Within PBEsol, Al3Ga2P3As2 (space group R3m, No. 160) ((0001) in-plane biaxial strain of +0.5%) is found to have an energy relative to the unstrained cell of 0.584 meV/atom and a mean in-plane stress, positive in tension of 0.873 GPa.